First-principles data

BiAlO3 (Pcca)
functional: r²SCAN
D<sub>calc</sub>: 7.064 g/cm³
mean distance to the closest neighbouring atom: 1.854 Å
cell length a: 5.337 Å
lattice parameter b: 5.056 Å
unit-cell parameter c: 9.894 Å
mean interatomic distance between aluminum and its 4 nearest neighbouring atoms: 1.778 Å
measured: BiAlO3 (perovskite, R3c): density 8.201 g/cm³ (from unit-cell volume)

CaGa<sub>4</sub>O<sub>7</sub> (C2/c), Be<sub>Ga</sub> defect (site 2 of 2), 1 out of 8
functional: WC
net spin magnetization integrated over the cell: 1 μB
maximum atom-resolved spin moment: 0.117 μB

KAgOsCl<sub>6</sub> (P312), I<sub>Cl</sub> defect, 1 out of 18
functional: r2SCAN+rVV10
net spin magnetization integrated over the cell: 6 μB
maximum atom-resolved spin moment: 1.492 μB

LaPd4Zn (Cmmm), neutral La interstitial, 36-atom cell
functional: r2SCAN+SOC
D(E) averaged from about 0.4 eV below to about 0.4 eV above E<sub>F</sub>: 0.367 states/eV per atom

Mg8Ga (I4/mmm), Sn substituting for Ga, 1 in 8
functional: GGA-PBEsol
D(E) averaged from about 0.4 eV below to about 0.4 eV above E<sub>F</sub>: 0.391 states/eV per atom

IrCo5Al6 (Cmmm), (010) surface, 12.1 Å film
functional: vdW-DF-cx
remark: doubtful: it includes the strain energy of another functional's geometry
surface energy σ: 2.6 J/m²

Ag4TiSe4 (I-42m), V substituting for Ti, 1 in 4
functional: HSE06
theoretical widest DOS gap near the Fermi level E<sub>F</sub>: 1.438 eV
theoretical energy separation between the highest filled and lowest empty states: 1.438 eV
net spin magnetization integrated over the cell: 1 μB
maximum atom-resolved spin moment: 1.218 μB

NbSn (Cmcm), (001) slab, film thickness 17.7 Å
functional: r²SCAN
mean distance to the closest neighbouring atom: 2.777 Å
film thickness (nucleus to nucleus): 15.69 Å
shortest interatomic distance: 2.657 Å

GaSc<sub>2</sub>N<sub>3</sub> (Imm2)
functional: PET-OMat-S (machine-learned potential)
mean atomic volume: 14 Å³/atom

Bi<sub>2</sub>Si<sub>2</sub>O<sub>7</sub> (C2/m), Sn<sub>Si</sub> defect, 1 out of 6
functional: r²SCAN
cell length a: 7.120 Å
lattice parameter b: 9.301 Å
unit-cell parameter c: 4.829 Å
average bond length at the dopant site (4 nearest neighbors): 1.935 Å
relative variation of the volume per atom: 3.134 %

BaAgBi (P4/nmm), (100) slab, film thickness 7.5 Å
functional: GGA-PBEsol
surface energy σ: 0.6 J/m²

ZrWCoSi2 (I-4m2)
functional: GGA-PBEsol
formation energy per atom: -0.4 eV per atom

Ti<sub>2</sub>FeIr<sub>2</sub>PdGa<sub>2</sub> (P-4m2)
functional: HISS
D(E) averaged from about 0.4 eV below to about 0.4 eV above E<sub>F</sub>: 0.199 states/eV per atom

NaAlSe<sub>2</sub> (I-42d), (110) slab, film thickness 9.4 Å
functional: GGA-PBEsol
remark: doubtful: this method may have relaxed the cell to another structure than the given one
electron affinity χ: 3.0 eV

TiMo11 (C2/m)
functional: AM05
D(E) averaged from about 0.4 eV below to about 0.4 eV above E<sub>F</sub>: 0.569 states/eV per atom

MgVO<sub>2</sub> (I4<sub>1</sub>/amd), Ti<sub>V</sub> defect, 1 out of 8
functional: r²SCAN
cell length a: 6.023 Å
unit-cell parameter c: 8.481 Å
average bond length at the dopant site (6 nearest neighbors): 2.182 Å
relative variation of the volume per atom: 0.161 %